DFT results

formula, system, theory, remark, energy of mixing from InGaSeTe and InAlSeTe as such sheets [meV/atom]
GaAlIn₂Se₂Te₂, atomically thin sheet, PW91, doubtful: it includes the strain energy of another functional's geometry, -4.214